First-principles data

1. ordered Ba₀.₅Sr₀.₅NiP [#164]: r2SCAN μ_0M_s 0.023 T, spin polarization at E_F -27 %